{"compound": "InSnTe2 (indium tin telluride)", "space_group": "R-3m, No. 166", "method": "anisotropic Eliashberg theory in r2SCAN", "anisotropic Migdal–Eliashberg critical temperature Tc calculated with r²SCAN [K]": 5.0}
{"compound": "Au2HgIn2Sn intermetallic", "space_group": "R3m, No. 160", "method": "anisotropic Eliashberg theory in r2SCAN", "anisotropic Migdal–Eliashberg critical temperature Tc calculated with r²SCAN [K]": 1.0}